formula; symmetry; system; theory; remark; result
hydroxylated α-Al2O3(0001), with 15.3 bridging OH per nm²; -; "surface Al atom (bonded to 5 O; 1.4 Å below the adsorbate-free surface's top heavy atom) beside intact adsorbed WOCl4, coverage 0.73 per nm²"; r2SCAN ΔSCF on r2SCAN+rVV10 geometries; "its lab check passed, but had no case like this; its calibration, in a metal, may not carry over; a bond of the surface opens"; core-level Al 2p3/2 binding energy (from the vacuum level of the adsorbate-free surface, calibrated to one measured line) 77.98 eV
wurtzite AlN; P63mc; Co on Al's site, charge +1, 5 unpaired electrons, no free-carrier scattering, 1e20 defects/cm³, averaged over directions; HSE06 (partly with r2SCAN force constants) + T-matrix and Boltzmann transport; "the same calculation in r2SCAN missed its lab check on dopants that give free carriers; the defect's scattering is probably a little low; leaves out scattering by the defect's spin or reorientation"; "reduction of the lattice thermal conductivity at 300 K 44 %; added thermal resistivity at 300 K 2.3 m K/kW"